First-principles data

## tetragonal OsTa3W (No. 107), spin-orbit: if heavy
Ziman's formula (on r2SCAN's electron-phonon coupling, with PBEsol's spin-orbit correction) results
d ln ρ_e-ph/dT at T = 300 K (r2SCAN, SOC-corrected where applicable): 0.363 % per K

## CsRb2Hf3Ge3TaO16 (Cm)
r2SCANh results
average volume per atom: 21 Å³/atom